First-principles data

monoclinic Hf2SnPtS8 (space group P2/m, #10), -1.6% uniaxial deformation along [100] by revPBE -> hole mass (harmonic mean over directions) 0.674 m_e
Bi2SeTe2, free-standing 2D crystal, -2% in-plane uniaxial strain perpendicular to the shortest lattice vector by r²SCAN -> hole mass (harmonic mean over directions) 0.442 m_e
monoclinic Zn2As2O7 (space group C2/m, #12), (010) in-plane biaxial strain of -2.4% by PBE -> hole mass (harmonic mean over directions) 1.753 m_e, energy relative to the unstrained cell 6.584 meV/atom, mean in-plane stress, positive in tension -3.316 GPa
monoclinic In6GaAlN8 (space group Pm, #6), under 9 GPa by PBE (remark: doubtful: the gap is so narrow that the bands may be inverted) -> hole mass (harmonic mean over directions) 0.108 m_e